Computed values

With PET-OMAD-S (machine-learned potential), we obtain for Al2 Ga3 Hf3 (No. 47) a cell volume per atom of 17.4 Å3/atom.